Simulation summary

rhombohedral La₃PdPt₂ (R3̄c, No. 167) by DFT-r2SCAN → absorption of a small sphere in water (400 to 700 nm) 22 μm²/μm³, absorption of a small sphere in water (700 to 1350 nm) 6.9 μm²/μm³
Co5Ni3 (I-4m2) by DFT-r2SCAN → absorption of a small sphere in water (400 to 700 nm) 13 μm²/μm³, absorption of a small sphere in water (700 to 1350 nm) 3.6 μm²/μm³
orthorhombic CuPd₂S₄ (Cmmm, No. 65) by DFT-r2SCAN → absorption of a small sphere in water (400 to 700 nm) 21 μm²/μm³, absorption of a small sphere in water (700 to 1350 nm) 3.7 μm²/μm³
orthorhombic In₃Ga (Cmcm, No. 63) by DFT-r2SCAN → absorption of a small sphere in water (400 to 700 nm) 3.2 μm²/μm³, absorption of a small sphere in water (700 to 1350 nm) 0.90 μm²/μm³
tetragonal Mg₅Pt₄Ag (P4/mmm, No. 123) by DFT-r2SCAN → absorption of a small sphere in water (400 to 700 nm) 20 μm²/μm³, absorption of a small sphere in water (700 to 1350 nm) 3.8 μm²/μm³
hexagonal Hf₆RuIn₂ (P6̄2m, No. 189) by DFT-r2SCAN → absorption of a small sphere in water (400 to 700 nm) 15 μm²/μm³, absorption of a small sphere in water (700 to 1350 nm) 5.9 μm²/μm³
CaC2-type CeC₂ by DFT-r2SCAN → absorption of a small sphere in water (400 to 700 nm) 44 μm²/μm³, absorption of a small sphere in water (700 to 1350 nm) 7.3 μm²/μm³
tetragonal Ba₂ScPd₄Sn₃ (P4̄m2, No. 115) by DFT-r2SCAN → absorption of a small sphere in water (400 to 700 nm) 26 μm²/μm³, absorption of a small sphere in water (700 to 1350 nm) 7.6 μm²/μm³
cubic YPd₇ (Fm3̄m, No. 225) by DFT-r2SCAN → absorption of a small sphere in water (400 to 700 nm) 21 μm²/μm³, absorption of a small sphere in water (700 to 1350 nm) 4.6 μm²/μm³
hexagonal TiNbGa (P6₃/mmc, No. 194) by DFT-r2SCAN → absorption of a small sphere in water (400 to 700 nm) 12 μm²/μm³, absorption of a small sphere in water (700 to 1350 nm) 4.3 μm²/μm³
Y3AsSe2 (P-3m1) by DFT-r2SCAN → absorption of a small sphere in water (400 to 700 nm) 15 μm²/μm³, absorption of a small sphere in water (700 to 1350 nm) 30 μm²/μm³
SrSnGe (P63/mmc) by DFT-r2SCAN → absorption of a small sphere in water (400 to 700 nm) 8.8 μm²/μm³, absorption of a small sphere in water (700 to 1350 nm) 2.8 μm²/μm³
monoclinic LaNiGa₁₁ (C2/m, No. 12) by DFT-r2SCAN → absorption of a small sphere in water (400 to 700 nm) 7.3 μm²/μm³, absorption of a small sphere in water (700 to 1350 nm) 2.0 μm²/μm³
MoCo3Al2 (P4/mmm) by DFT-r2SCAN → absorption of a small sphere in water (400 to 700 nm) 12 μm²/μm³, absorption of a small sphere in water (700 to 1350 nm) 4.8 μm²/μm³
RhAuZn2 (P4/mmm) by DFT-r2SCAN → absorption of a small sphere in water (400 to 700 nm) 15 μm²/μm³, absorption of a small sphere in water (700 to 1350 nm) 6.0 μm²/μm³
Mg2NbIr2 (Cmmm) by DFT-r2SCAN → absorption of a small sphere in water (400 to 700 nm) 13 μm²/μm³, absorption of a small sphere in water (700 to 1350 nm) 5.0 μm²/μm³